r²SCAN predicts that CaCrIrO6 in P-31c has a band-gap shift per unit pressure of -3.9 meV/GPa, a calculated volumetric deformation potential of the energy gap of 0.39 eV, a calculated volume deformation potential of the minimum direct band gap of 0.32 eV, a log-log slope of magnetic moment versus volume of 0.47 and a modulus of hydrostatic compression of 102 GPa.
r²SCAN predicts that intermetallic Mg₅CuAu₄ in P4/mmm (remark: metallic, and in good metals electrons carry most of the heat) has a Pugh's ratio B/G of 2.60, a speed of sound (longitudinal) of 3.77 km/s, a vt of 1.90 km/s, an average acoustic velocity of 2.13 km/s, a Debye temperature TD of 247 K and a glass limit of κ_lat of 0.64 W m-1 K-1.
r²SCAN gives intermetallic Ca₆IrPt in P3̄1c a ⟨V_Bader⟩(Ca) of 22.8 Å³, a ⟨V_Bader⟩(Ir) of 70.8 Å³ and a ⟨V_Bader⟩(Pt) of 64.9 Å³.
r2SCAN+rVV10 gives the rubidium thallium bromide Rb₃Tl₂Br₉ in P3̄m1 an E_hull of 16 meV atom⁻¹, an E_coh of 2.68 eV atom⁻¹, a crystallographic density Dx of 4.82 g cm⁻³ and a formation energy per atom including spin-orbit coupling of -1.204 eV atom⁻¹.